DFT results

formula, space group, case, functional, result
AcRuCoO₆, P3̄1m, -, r2SCAN, net magnetization 0.44 μB per atom
CoAg4Al3, R3m, spins ferromagnetic, r2SCAN, DOS within ~0.4 eV of E_F 0.367 states/eV per atom; spin polarization ratio near the Fermi energy -19.65 %; maximum local spin moment 1.104 μ_B